DFT results

When Si substituting for Ga in In5GaP2As4 (P3m1) (1 in 4) is calculated with hybrid DFT (HSE06), the theoretical gap between filled and empty levels is 0.000 eV. We ran GAM on the (110) face of Ag2SnTe3 (silver tin telluride) (Cmc21) (20.2 Å thin film) (remark: doubtful: it includes the strain energy of another functional's geometry) and found that its surface energy is 0.2 J/m². When the (100) face of CsHO (Pnma) (8.8 Å thin film) is calculated with hybrid DFT (HSE06), the electron affinity is 0.6 eV. When the (100) face of Y2Ge3N4O3 (P-421m) (11.7 Å thin film) is calculated with OFR2 (remark: doubtful: it includes the strain energy of another functional's geometry), the surface energy is 1.8 J/m². We ran r2SCAN+rVV10 on the (110) face of intermetallic Co3Ga2Al (P4/mmm) (6.0 Å thin film) and found that its work function is 4.9 eV. We ran hybrid DFT (HSE06) on a neutral Li interstitial defect (Li(i)) in MgHgTe2 (magnesium mercury telluride) (P-4m2) (supercell size: 32 atoms) and found that its theoretical widest gap near the Fermi level is 1.296 eV and its theoretical gap between filled and empty levels is 0.000 eV. We ran BEEF-vdW on A15 Fe and found that its net magnetic moment is 2.5 μB per atom. Experiment gives Fe (Im-3m) a saturation moment per atom of 2.22 μB (from saturation magnetisation). We ran DFT-PBEsol on Mg2ZrO4 (C2/m) and found that its mean electron effective mass is 0.73 electron masses. We ran hybrid DFT (HSE06) on neutral interstitial Te (Te(i)) in Be5Zn5S8Te2 (Cm) (supercell size: 40 atoms) and found that its theoretical widest gap near the Fermi level is 1.748 eV and its theoretical gap between filled and empty levels is 1.748 eV. When the (11-20) face of Ra2AsI (R-3m) (7.4 Å thin film) is calculated with r2SCAN+D3(BJ)-ATM, the theoretical band gap is 0.6 eV. When InBi3Te4 (indium bismuth telluride) (I4/mmm) is calculated with BEEF-vdW (remark: doubtful), the density of states within about 0.4 eV of the Fermi level is 0.507 states/eV per atom. We ran MACE-MPA-0+D3(BJ) (machine-learned potential) on Hg2SnGeAs3P (P1) and found that its volume is 26 Å³ per atom.